A Zn atom (bonded to 4 O at 1.90 to 2.17 Å) in reduced-density amorphous InGaZnO4 (ρ = 4.75 g cm⁻³) (pristine structure from quench run 2) was studied in LAK on r2SCAN geometries (remark: such values missed their lab check; a learned potential made the glass), where its ⁶⁷Zn C_Q equals 24.5 MHz.